DFT results

Calculations on an In atom (with a share of the trapped electrons; neighbours O at 2.10, 2.17, 2.23 and 2.36 Å; nearest metal In at 2.80 Å; 4.63 Å from the defect) at interstitial H (charge -1; as a hydroxyl; nearest metals Ga at 2.4 Å, In at 2.6 Å, In at 2.8 Å, Ga at 2.8 Å and In at 2.8 Å) in low-density amorphous structure of InGaZnO4 at 5.53 grams per cubic centimetre with HSE06 ΔSCF on r2SCAN geometries (remark: not checked against measurements; a learned potential made the glass; the structure isn't a minimum in HSE06; metals trap two of the electrons, and in HSE06 such forms are almost never as stable as charge +1; includes a lasting rearrangement of the glass; without the cell's charged background, about 0.2 eV higher per unit of positive charge) yield a XPS chemical shift ΔEb of the In 3d level relative to its mean in the defect-free film of -0.27 eV.

Calculations on an In atom (with a share of the trapped electrons; neighbours O at 2.18, 2.20, 2.25 and 2.29 Å; nearest metal In at 2.93 Å; 4.2 Å from the defect) at interstitial H (charge -1; as a hydroxyl; nearest metals In at 2.6 Å, In at 2.7 Å, In at 3.0 Å, In at 3.2 Å and In at 3.2 Å) in amorphous In2O3 with r2SCAN ΔSCF (remark: not checked against measurements; a learned potential made the glass; it may ionize in a larger cell; metals trap two of the electrons, and in HSE06 such forms are almost never as stable as charge +1; includes a lasting rearrangement of the glass; without the cell's charged background, about 0.2 eV higher per unit of positive charge) yield a XPS chemical shift ΔEb of the In 3d level relative to its mean in the defect-free film of -0.24 eV.

With LAK ΔSCF on r2SCAN geometries, we obtain for an In atom (with a share of the trapped electrons; neighbours O at 2.11, 2.23, 2.25 and 2.27 Å; nearest metal In at 2.83 Å; 3.62 Å from the defect) at interstitial H (charge -1; as a hydroxyl; nearest metals Ga at 2.4 Å, In at 2.8 Å, In at 3.0 Å, In at 3.1 Å and In at 3.1 Å) in In-Ga-Zn oxide (amorphous, 10:1:1 metal atomic ratio) (remark: not checked against measurements; a learned potential made the glass; metals trap two of the electrons, and in HSE06 such forms are almost never as stable as charge +1; includes a lasting rearrangement of the glass; without the cell's charged background, about 0.2 eV higher per unit of positive charge) a XPS chemical shift ΔEb of the In 3d level relative to its mean in the defect-free film of -0.16 eV.